Computed values

With binary-encounter-Bethe (BEB) theory on G0W0 levels//ωB97X-D3(BJ), we obtain for gaseous Au(N2) (name: (dinitrogen)gold) (remark: not checked against measurements) a total electron-impact ionization cross section at 70 eV of 9.98 Å², a total electron-impact ionization cross section at 100 eV of 9.87 Å², a total electron-impact ionization cross section at 200 eV of 8.15 Å², a total electron-impact ionization cross section at 500 eV of 4.98 Å² and a total electron-impact ionization cross section at 1000 eV of 3.07 Å².

Calculations on the third intermediate in the aqueous cleavage of the Si-N bond of Si(NH2)3-N(SiH3)2 (a cluster model of silicon nitride) by water (helped by acetic acid) (3 further explicit waters, etchant at 1 mol/L, associative path; at this point: adduct) with B3LYP-D4/C-PCM yield a Si-N distance (bond to the leaving group) of 2.059 Å, a Si-O distance (new bond) of 1.668 Å and an angle between the new bond and the bond to the leaving group of 89 degrees.

With RPBE//rev-vdW-DF2, we obtain for NO adlayer on Al-terminated NiAl(100) (supercell area of 1.0 nm²) (remark: not checked against measurements; at best metastable in rev-vdW-DF2) a mean adsorption energy per adsorbate (negative if bound) (4.0 per nm²) of -2.92 eV and a mean adsorption energy per adsorbate (negative if bound) (8.0 per nm²) of -2.82 eV.

With optB88-vdW on rev-vdW-DF2 geometries, we obtain for an ordered monolayer of the phosphonic acid C10H6F17O3P (R-PO(OH)2 → RPO3* + H2, R = 1H,1H,2H,2H-perfluorodecyl) on bare (110)-oriented tantalum surface (areal density 2.61 nm⁻², 1-molecule supercell) (remark: not checked against measurements) a reaction energy per molecule (from the uncoated surface and the gas, negative if favourable) of -5.06 eV.

With HSE06-D3(BJ)//r2SCAN+rVV10 with a ωB97M-V cluster correction, we obtain for the reaction WF6 → WF5* + F* (dissociative adsorption) on bare (0001) face of low quartz (SiO₂) terminated by siloxane groups (cell area 1.44 nm²) (remark: not checked against measurements; another bond may react more easily; may be largely strain) a reaction energy (from the separated reactants to the product) of 2.18 eV.

Calculations on the reaction O-H* + (O)2Zr(C5H5)(NMe2)* → (O)3Zr(C5H5)* + HNMe2 (later ligand exchange; following O-H* + ZrCp(NMe2)3 → O-Zr(C5H5)(NMe2)2* + HNMe2 and then O-H* + O-Zr(C5H5)(NMe2)2* → (O)2Zr(C5H5)(NMe2)* + HNMe2; the grafted Zr is bonded to three O of the surface) on hydroxylated HfO₂(001) of the monoclinic phase, with 7.6 bridging OH groups per nm² (cell area 1.06 nm²) with HSE06-D3(BJ)//r2SCAN+rVV10 (remark: not checked against measurements) yield a reaction energy (to the separated products) of 1.85 eV, a reaction energy (to the separated products, at the best site found) of 0.62 eV, a reaction energy (to the adsorbed products, before desorption) of 0.60 eV and a desorption energy of the gaseous product of 1.25 eV.

Calculations on the van der Waals bilayer of monolayer H-MoTe₂ on polar monolayer CuGaP₂Se₆ (√3×√3 on 1×1 cells, rotated by 30°, the polar layer strained to fit, the polar layer's dipole towards H-MoTe2, which lies on its side with the Cu) with HSE06 on r2SCAN+rVV10 geometries (remark: not checked against measurements; the polarity is only the starting one, as the polar layer doesn't keep both) yield a valence band offset (H-MoTe2's edge minus the polar layer's) of 0.325 eV, a valence band edge of H-MoTe2 relative to the vacuum below the polar layer of -5.181 eV, a conduction band offset (H-MoTe2's edge minus the polar layer's) of 0.260 eV and a conduction band edge of H-MoTe2 relative to the vacuum below the polar layer of -3.639 eV.

With r2SCAN+rVV10, we obtain for (S_Se–V_Se) pair, both in one Se plane, in free-standing trigonal-prismatic (2H) monolayer WSe₂ (remark: such values missed their lab check) a transition level above valence band (0/-1) of 1.51 eV, a transition level below conduction band (0/-1) of 0.19 eV and a transition level relative to the vacuum level (0/-1) of -3.83 eV.

With r2SCAN+rVV10//rev-vdW-DF2, we obtain for the reaction H2* → 2 H* on Al-terminated θ-CuAl2(001) precovered with 21.9 H per nm² (supercell area of 1.46 nm²) (remark: not checked against measurements; a stray imaginary mode, so a lower structure may lie near; the surface itself rearranges) a reaction energy (each species adsorbed separately) of 0.28 eV.

Calculations on an Au_Ga center in beta-Ga₂O₃ (charge -1, spin 1/2, on the Ga site with 6 O at a mean 2.00 Å, about C1 symmetry, nucleus: Au with 5 O at 2.09 to 2.42 Å, part of the defect and with the most spin) with r2SCAN on HSE06 geometries yield a net spin on the atom (in its Voronoi cell) of 0.553 electrons.

Calculations on the etch step (*N)SiF3 + CH3F(g) → *N(CH3) + SiF4(g) (CH3F breaking the last Si-N back bond; once the site has reacted with 2 HF) on amorphous Si₃N₄ surface bearing 4.3 fluorine atoms and 4.3 NH groups per square nanometer (initial d(Si-F) = 1.57, 1.58, 1.58 Å and d(Si-N) = 1.67 Å at the reacting Si, 1.67 Å bond broken, cell area 1.16 nm²) with HSE06-D3(BJ)//r2SCAN+rVV10 (remark: not checked against measurements; one patch of a glass that a learned potential made; one site of one small amorphous model; the surface is metastable, as it has a lower form) yield an adsorption energy before reaction (negative if bound) of -0.38 eV.

With RPBE//rev-vdW-DF2, we obtain for CH3 adsorbed on Mo(321) precovered with 9.0 CO per nm² (1.11 nm² cell) (remark: the same calculation in rev-vdW-DF2 missed its lab check on clean surfaces; the layer has a lower arrangement that the search missed; the search may have missed a lower arrangement of the layer) an adsorption energy (negative if bound) of -1.42 eV.

With HISS, we obtain for a N_O center in cubic Y₂O₃ [Ia-3] (M_tot = 1 μ_B at q = 0, M_tot = 0 μ_B at q = -1) (remark: this method missed its lab check) a transition level above valence band (0/-1) of 3.19 eV and a transition level below conduction band (0/-1) of 3.23 eV.

With r2SCAN+rVV10//rev-vdW-DF2, we obtain for the reaction SiF2I2* → SiF2I* + I* on Si-terminated Mo5Si3(110) (remark: the same calculation in rev-vdW-DF2 missed its lab check) an activation barrier from the adsorbed reactant of 0.23 eV and an energy of the transition state relative to the gas-phase reactant of -0.36 eV.

Calculations on a N_O center in monoclinic ZrO₂ [P2₁/c] (3-coordinate O site, mean O–Zr bond length 2.09 Å, spin-only moments 1 μB (charge +2) and 0 μB (charge +1), charge +1 in a higher-lying local minimum) with HSE06 (remark: it has rearranged away from the named sites; one charge is never the lowest (negative U); such values missed their lab check) yield an emission width at 0 K (electron capture at charge +2) of 0.44 eV.

Calculations on an O atom (bonded to 2 Ga and 1 Zn; 3.13 Å from the defect) at interstitial H (charge -1; as a hydroxyl; nearest metals Zn at 2.4 Å, Ga at 2.6 Å, Zn at 2.6 Å, Ga at 2.7 Å and Zn at 2.8 Å) in non-crystalline In–Ga–Zn oxide with [In]:[Ga]:[Zn] = 1:1:4 with LAK on r2SCAN geometries (remark: such values missed their lab check; a learned potential made the glass; the structure isn't a minimum in HSE06; it may ionize in a larger cell; metals trap two of the electrons, and in HSE06 such forms are almost never as stable as charge +1; includes a lasting rearrangement of the glass) yield a quadrupole coupling C_Q of ¹⁷O of 5.58 MHz.

Calculations on Nb in place of one Ru atom 2.1 Å below the Ru(0001) surface with rev-vdW-DF2 yield a height of Nb above the clean surface's top atoms of -2.00 Å, a displacement of Nb from the lattice site of 0.06 Å, a distance from Nb to the nearest Ru of 2.60 Å, a Bader charge of Nb of 1.24 e and a largest displacement of a host atom of 0.07 Å.

Calculations on a 4-atom Mo cluster on monolayer MoTe2 (lowest form found, unreacted with the surface) with r2SCAN+rVV10 (remark: this method missed its lab check; rests on an intact structure that is metastable against reacting with the surface) yield an energy to split into adsorbed clusters of 2 and 2 atoms of 2.39 eV.

With r2SCAN + T-matrix and Boltzmann transport, we obtain for a Mgᵢ center in zinc indium gallium oxide (ZnInGaO₄) [R3m] (ordered model, q = +2, n_def = 1×10²⁰ cm⁻³, without phonon-carrier scattering) (remark: this method missed its lab check on dopants that give free carriers; the defect's scattering is probably a little low; the real, disordered material conducts heat much less well) a mean phonon-defect scattering rate from the force-constant change alone (0.5 THz) of 0.034 ns⁻¹, a mean phonon-defect scattering rate from the force-constant change alone (1 THz) of 0.52 ns⁻¹, a mean phonon-defect scattering rate from the force-constant change alone (1.5 THz) of 3.5 ns⁻¹ and a mean phonon-defect scattering rate from the force-constant change alone (2 THz) of 11 ns⁻¹.

Calculations on gaseous NbCl5(NCMe) (name: (acetonitrile)pentachloroniobium) with binary-encounter-Bethe (BEB) theory on G0W0 levels//ωB97X-D3(BJ) (remark: not checked against measurements) yield a total electron-impact ionization cross section at 100 eV of 27.9 Å², a total electron-impact ionization cross section at 200 eV of 21.7 Å², a total electron-impact ionization cross section at 500 eV of 12.5 Å² and a total electron-impact ionization cross section at 1000 eV of 7.50 Å².

Calculations on the V_S-C_S complex in 2H-WS₂ [P6₃/mmc] (2H polytype, at the measured lattice, charge -1, Cs but nearly C3v symmetry, local vibrational mode: the 3rd highest of 3) with RPBE yield a harmonic wavenumber of 557 cm-1.

Calculations on the reactant complex of the gas-phase protolysis MoH2(EtCp)2 + HI → MoH2(EtCp)I + EtCpH (singlet; EtCpH: 1-ethylcyclopentadiene) with PW6B95-D3(BJ)//ωB97X-D3(BJ) (remark: not checked against measurements) yield an enthalpy at 298 K relative to the separated reactants of -35.2 kJ/mol.

Calculations on a Ga atom (bonded to 4 O; 2.46 Å from the defect) at interstitial H (charge +1; as a hydroxyl; nearest metals Zn at 2.4 Å, Ga at 2.5 Å, Ga at 2.5 Å, In at 2.7 Å and In at 2.8 Å) in non-crystalline In–Ga–Zn oxide with [In]:[Ga]:[Zn] = 1:4:1 with r2SCAN (remark: not checked against measurements; a learned potential made the glass; without the cell's charged background, about 0.2 eV higher per unit of positive charge; with the core hole its sign may differ) yield an initial-state Ga 1s binding-energy shift (relative to its element's mean in the defect-free film) of 0.21 eV and an initial-state Ga 1s binding-energy shift (relative to the same atom without the defect) of 0.07 eV.

Calculations on Cd on Ru's site in RuTi [Pm-3m] (rich limits set by the pure elements or spontaneous vacancies, ignoring other compounds) with r2SCAN (remark: not checked against measurements) yield a solution energy (Ru-rich, Cd from bulk Cd) of 2.72 eV and a solution energy (Ti-rich, Cd from bulk Cd) of 1.02 eV.

Calculations on V_N near the Al₂SiO₅/GaN(0001) interface (Al₂SiO₅/GaN interface 1, gallium-polar (0001) orientation of the GaN, 1.5 Å into the GaN) with HISS (remark: one site in one model; the defect moves or rebonds away from this site; includes a wider rearrangement of the stack; the same calculation in HSE06 missed its lab check) yield a transition level above valence band of GaN (+3/+1) of 2.86 eV.

With rev-vdW-DF2//r2SCAN+rVV10, we obtain for the reaction SiH(NMe2)3 → SiH(NMe2)2* + NMe2* (dissociative adsorption) on bare silicon (100) surface with p(2×2) buckled dimers (cell area 1.18 nm²) (remark: not checked against measurements) an adsorption energy before reaction (negative if bound) of -2.04 eV and a reaction energy (from the separated reactants to the product, at the best site found) of -3.00 eV.

With harmonic transition-state theory on rev-vdW-DF2, we obtain for the reaction CoCp(CO)2* → Co(cyclo[CCHCHCHCH])(CO)2* + H* on Co/Si-terminated CoSi(100) precovered with 1.9 (Cp) per nm² (supercell area of 1.56 nm²) (remark: this method missed its lab check on clean surfaces' barriers; may be too fast, as any rise to the separated fragments isn't counted) a log10 of the reaction probability per collision from the gas (300 °C, if the layer doesn't block it) of 0.0.

Calculations on Nb_4 cluster on 1L-MoSe₂ (minimum-energy configuration found, non-reacted with the surface) with rev-vdW-DF2 (remark: the same calculation in r2SCAN+rVV10 missed its lab check; rests on an intact structure that is metastable against reacting with the surface) yield an energy to split into adsorbed clusters of 2 and 2 atoms of 3.90 eV.

With HSE06, we obtain for As on N's site next to Be on Ga's site in wurtzite GaN [P63mc] (in its lowest form at each charge) (remark: not checked against measurements) a transition level above valence band (+1/0) of 0.76 eV, a pressure coefficient of the transition level's height above the valence band (+1/0) of -3 meV/GPa and a pressure coefficient of the transition level's depth below the conduction band (+1/0) of 41 meV/GPa.

Calculations on a Zn atom (bonded to 4 O; to 5 O without the defect; 2.46 Å from the defect) at an O vacancy holding two H (charge +2; as one H on metal and a hydroxyl; the missing O was bonded to 2 Ga and 2 Zn; nearest metals Ga at 1.7 Å, Ga at 2.3 Å, Zn at 2.4 Å, Zn at 2.5 Å and Ga at 3.5 Å) in amorphous Ga-Zn oxide (Ga:Zn = 2:1) with r2SCAN (remark: not checked against measurements; a learned potential made the glass; without the cell's charged background, about 0.2 eV higher per unit of positive charge; with the core hole its sign may differ) yield an initial-state Zn 1s binding-energy shift (relative to its element's mean in the defect-free film) of 0.36 eV and an initial-state Zn 1s binding-energy shift (relative to the same atom without the defect) of 0.16 eV.

Calculations on the Ge_Al-C_Al complex in α-Al₂O₃ [R-3c] (charge -1, spin 1/2, about C3 symmetry, nucleus: Ge with 3 O at 1.89 Å and 1 C at 1.91 Å, part of the defect and with the most spin) with PBEsol on HSE06 geometries (remark: this charge is never the stable one; the isotropic part lacks core polarization) yield an isotropic ⁷³Ge hyperfine coupling a of -797 MHz and an axial ⁷³Ge hyperfine coupling b (A∥ = a + 2b) of -18.7 MHz.

With r2SCAN, we obtain for sulfur at the coincidence-lattice interface of molybdenum (110) with the nitrogen-terminated (0001) face of WC-type TaN (area per solute 1.05 nm², supercell with 15:14 surface cells, rotation angle 0.4°, in-plane strains in TaN of 1.4% and -0.7%) (remark: this method missed its lab check; an idealized interface, with no sites tried inside the TaN; the fracture surfaces are metastable; the host has moments that may be an artifact) a Rice-Wang change in the work of separation per solute atom (negative if embrittling) (solute on the Mo fracture surface) of -4.25 eV and a change in the work of separation per area (solute on the Mo fracture surface) of -0.65 J/m².